{"formula": "orthorhombic Pb3SnSTe3", "sg": "Pmm2", "xc": "MACE-MPA-0 (machine-learned potential)", "volume per atom [Å^3/atom]": 34}